Computed values

Crystal & System & Theory & Remark & Metal/oxide valence band offset, EF − EV(oxide) [eV] \\
\hline
stack of orthorhombic Hf0.5Zr0.5O2 between TiN(111) electrodes & interface (2) & DFT-HSE06 & one small model of the interface; run without spin; this method failed its lab check on electron barriers & 4.80 \\
stack of monoclinic HfO2(010) between TiN(001) electrodes with 3.7 more O per nm² & interface (2) & DFT-PBEsol & one small model of the interface; the same calculation in HSE06 failed its lab check on electron barriers & 2.50 \\
a stack of amorphous Al2O3 between W(110) electrodes with 6.2 more O per nm² & interface 2 & DFT-HSE06 & one small model of the interface; this method failed its lab check on electron barriers & 3.89 \\
amorphous Al2O3 layer between Mo(110) electrodes & interface (2) & DFT-HSE06 & one small model of the interface; this method failed its lab check on electron barriers & 3.71 \\
amorphous Al2O3 layer between Ru(0001) electrodes & interface (1) & DFT-r2SCAN & one small model of the interface; the same calculation in HSE06 failed its lab check on electron barriers & 2.31 \\
a stack of monoclinic HfO2(001) between TaN(001) electrodes & interface 1 & DFT-PBEsol & one small model of the interface; the same calculation in HSE06 failed its lab check on electron barriers & 3.50 \\
a stack of monoclinic ZrO2(010) between TiN(001) electrodes with 5.5 more O per nm² & interface 1 & LAK & one small model of the interface; the same calculation in HSE06 failed its lab check on electron barriers & 2.86 \\
MIM capacitor stack with an amorphous HfO2 dielectric, W(110) electrodes and 6.2 added O atoms per nm² & interface (1) & DFT-r2SCAN & one small model of the interface; the same calculation in HSE06 failed its lab check on electron barriers & 3.37 \\